{"formula": "manganese ruthenium silicide Mn₂RuSi", "sg": "No. 216", "case": "(110)-oriented surface, outermost layer Mn₂RuSi, subsurface Mn₂RuSi", "xc": "r2SCAN", "vertical relaxation of surface silicon (negative towards the centre of the slab) [Å]": 0.01, "vertical relaxation of surface ruthenium (negative towards the centre of the slab) [Å]": -0.15}
{"formula": "InGeS₃", "sg": "No. 12", "case": "(201̄)-oriented surface, outermost layer S, subsurface InS", "xc": "r2SCAN+rVV10", "vertical relaxation of surface sulfur (negative towards the centre of the slab) [Å]": -0.12}
{"formula": "Y-Au-Al compound Y₃Au₂Al", "sg": "No. 123", "case": "(103)-oriented surface, outermost layer Y₃Au₂Al, subsurface Y₃Au₂Al", "xc": "r2SCAN", "vertical relaxation of surface aluminum (negative towards the centre of the slab) [Å]": -0.01}
{"formula": "Ir4Ge5", "sg": "P-4c2", "case": "(001) surface, ending in half a plane of IrGe2 over Ir", "xc": "r2SCAN", "vertical relaxation of surface germanium (negative towards the centre of the slab) [Å]": -0.06, "vertical relaxation of surface iridium (negative towards the centre of the slab) [Å]": -0.22}
{"formula": "Sr₂CoP₂O₈", "sg": "No. 14", "case": "(100)-oriented surface, outermost layer half a layer of Sr₂O₂, subsurface PO", "xc": "r2SCAN+U", "vertical relaxation of surface strontium (negative towards the centre of the slab) [Å]": -0.24, "vertical relaxation of surface oxygen (negative towards the centre of the slab) [Å]": 0.12}
{"formula": "MgCu2-type Al₂Gd", "case": "(100)-oriented surface, outermost layer half a layer of Al, subsurface Gd", "xc": "r2SCAN", "vertical relaxation of surface aluminum (negative towards the centre of the slab) [Å]": -0.14}
{"formula": "SrAg2BiF8", "sg": "P-1", "case": "(012) surface, ending in F over F, F and F", "xc": "r2SCAN", "vertical relaxation of surface fluorine (negative towards the centre of the slab) [Å]": -0.05}
{"formula": "Sn₂Zn₂Sb₃P", "sg": "No. 5", "case": "(001)-oriented surface, outermost layer half a layer of Sb, subsurface Zn", "xc": "r2SCAN+rVV10", "vertical relaxation of surface antimony (negative towards the centre of the slab) [Å]": -0.14}
{"formula": "SeO₂", "sg": "No. 135", "case": "(201)-oriented surface, outermost layer O, subsurface Se", "xc": "r2SCAN+rVV10", "vertical relaxation of surface oxygen (negative towards the centre of the slab) [Å]": 0.42}
{"formula": "yttrium aluminum oxide Y₄Al₂O₉", "sg": "No. 14", "case": "(011)-oriented surface, outermost layer O, subsurface O and Al", "xc": "r2SCAN", "vertical relaxation of surface oxygen (negative towards the centre of the slab) [Å]": -0.17}
{"formula": "Y2BiGaS6", "sg": "P21/m", "case": "(100) surface, ending in Bi over half a plane of S and S", "xc": "r2SCAN+rVV10", "vertical relaxation of surface bismuth (negative towards the centre of the slab) [Å]": -0.28}
{"formula": "MgAlO₅P", "sg": "No. 14", "case": "(100)-oriented surface, outermost layer Mg, subsurface O", "xc": "r2SCAN", "vertical relaxation of surface magnesium (negative towards the centre of the slab) [Å]": -1.25}
{"formula": "calcium nickel silicide CaNiSi₂", "sg": "No. 63", "case": "(100)-oriented surface, outermost layer CaNiSi₂, subsurface CaNiSi₂", "xc": "r2SCAN", "vertical relaxation of surface calcium (negative towards the centre of the slab) [Å]": 0.04, "vertical relaxation of surface nickel (negative towards the centre of the slab) [Å]": -0.16}
{"formula": "cesium neodymium telluride CsNdTe₂", "sg": "No. 166", "case": "(101̄4)-oriented surface, outermost layer Te, subsurface CsNd", "xc": "r2SCAN+rVV10", "vertical relaxation of surface tellurium (negative towards the centre of the slab) [Å]": 0.02}
{"formula": "Sr-In-Sn compound SrInSn", "sg": "No. 194", "case": "(0001)-oriented surface, outermost layer half a layer of Sr, subsurface Sn", "xc": "r2SCAN", "vertical relaxation of surface strontium (negative towards the centre of the slab) [Å]": -0.46}
{"formula": "La2PtAl6Si4", "sg": "R-3m", "case": "(0001) surface, ending in Al over Si", "xc": "r2SCAN", "vertical relaxation of surface aluminum (negative towards the centre of the slab) [Å]": -0.18}